Task: estimate the DFT-r2SCAN result for tetragonal Ti3W5Co2 (P4/mmm, No. 123) (remark: the magnetic order is undecided).
Answer: magnetic moment per atom 0.00 μ_B/atom

Q: What does DFT-r2SCAN give for orthorhombic Cr2P (Pnnm, No. 58)?
A: The formation energy from the elements is -0.33 eV/atom.

Task: estimate the DFT-r2SCAN result for monoclinic LaAlTcO5 (C2/c, No. 15).
Answer: density 5.58 g/cm^3, decomposition energy (negative if stable) 27 meV atom⁻¹ and E_coh per atom 6.36 eV/atom

Q: What does DFT-r2SCAN give for hexagonal Sc2B (P-6m2, No. 187) (remark: the magnetic order is undecided)?
A: The magnetic moment per atom is 0.29 μ_B/atom.

Task: estimate the DFT-HSE06 result for monoclinic Bi3ScMo2O12 (C2/c, No. 15).
Answer: calculated electronic band gap 4.17 eV

Q: What does DFT-r2SCAN give for hexagonal Mg19SbC2ON7S2 (P63/mmc, No. 194)?
A: The magnetic moment per atom is 0.00 μ_B/atom.

Q: What does DFT-r2SCAN give for Ba3SrCu2Se4 (P-1)?
A: The magnetic moment per atom is 0.00 μ_B/atom.

Task: estimate the DFT-r2SCAN result for CuMg2AlTe4 (I-4).
Answer: cell volume per atom 30.5 Å³/atom